DFT results

HSE06 hybrid DFT run on cubic ZnCoRuTa in F-43m, (110)-oriented surface, 4.2 Å slab finished: work function Φ = 4.64 eV